formula  case  method  remark  ⟨q_Bader⟩ of cations in cation layer 1 (surface layer = 1, average of both faces) [e]  ⟨q_Bader⟩ of cations in cation layer 2 (surface layer = 1, average of both faces) [e]
a free-standing (110) film of 4 cation layers cut from tetragonal (P42/nmc) Hf0.5Zr0.5O2  indexed on a 3.6 × 3.6 × 5.2 Å cell, Hf and Zr in alternate planes, with 2 H2O taken up on each face per 26 Å² cell  r2SCAN+rVV10  not checked against measurements  2.71  2.67